DFT results

Task: estimate the r2SCAN result for Sc4Se5S (C2/m) (at a temperature of 300 K).
Answer: cubic forces at classical thermal displacements percent of harmonic 20, four phonon percent of heat carrying phonons scattering 8 and tunnelling percent of conductivity 5

Task: estimate the r2SCAN+rVV10 result for As2TeSe6 (C2/m) (at a temperature of 300 K).
Answer: cubic forces at classical thermal displacements percent of harmonic 18, four phonon percent of heat carrying phonons scattering 6 and tunnelling percent of conductivity 9

Task: estimate the r2SCAN result for Ba2ZrTiO6 (Fm-3m) (at 600 K).
Answer: cubic forces at classical thermal displacements percent of harmonic 19, four phonon percent of heat carrying phonons scattering 20 and tunnelling percent of conductivity 27

Task: estimate the r2SCAN result for Li5TcO6 (C2/m) (at 300 K).
Answer: cubic forces at classical thermal displacements percent of harmonic 20, four phonon percent of heat carrying phonons scattering 13 and tunnelling percent of conductivity 15

Q: What does r2SCAN give for Cu2ZnO3 (Pmmn) (at a temperature of 300 K)?
A: The cubic forces at classical thermal displacements percent of harmonic is 21, the four phonon percent of heat carrying phonons scattering is 18 and the tunnelling percent of conductivity is 3.

Q: What does r2SCAN+U+rVV10 give for FeOCl (Pmmn) (at 600 K)?
A: The cubic forces at classical thermal displacements percent of harmonic is 23, the four phonon percent of heat carrying phonons scattering is 22 and the tunnelling percent of conductivity is 5.

Task: estimate the r2SCAN+rVV10 result for silicon diselenide (P2_1/c) (at a temperature of 300 K).
Answer: cubic forces at classical thermal displacements percent of harmonic 16, four phonon percent of heat carrying phonons scattering 10 and tunnelling percent of conductivity 3

Task: estimate the r2SCAN+rVV10 result for SiTe (Cmc21) (at 600 K).
Answer: cubic forces at classical thermal displacements percent of harmonic 23, four phonon percent of heat carrying phonons scattering 19 and tunnelling percent of conductivity 1

Task: estimate the r2SCAN+rVV10 result for Ba2P7Cl (P2_1/m) (at a temperature of 300 K).
Answer: cubic forces at classical thermal displacements percent of harmonic 17, four phonon percent of heat carrying phonons scattering 27 and tunnelling percent of conductivity 25

Task: estimate the r2SCAN+U result for gamma-MnO(OH) (P21/c) (at 300 K).
Answer: cubic forces at classical thermal displacements percent of harmonic 17, four phonon percent of heat carrying phonons scattering 7 and tunnelling percent of conductivity 2

Task: estimate the r2SCAN result for CaCuP2O7 (P2_1/c) (at a temperature of 600 K).
Answer: cubic forces at classical thermal displacements percent of harmonic 20, four phonon percent of heat carrying phonons scattering 13 and tunnelling percent of conductivity 41

Task: estimate the r2SCAN+rVV10 result for Ag2Ga2Te3Se (C2) (at a temperature of 300 K).
Answer: cubic forces at classical thermal displacements percent of harmonic 22, four phonon percent of heat carrying phonons scattering 26 and tunnelling percent of conductivity 9